Computed values

* WRu3Cu2 [P4/mmm]: PBEsol density of states within about 0.2 eV of the Fermi energy 1.334 states/eV per atom, Hill-averaged shear modulus G_H 86.44 GPa, polycrystalline Young's modulus (Hill) 232.9 GPa, elastic stiffness constant C11 375.6 GPa, elastic stiffness constant C12 192.8 GPa, elastic stiffness constant C13 233.8 GPa
* InGaPSb [P3m1]: PBEsol V/N 26.9 Å³ per atom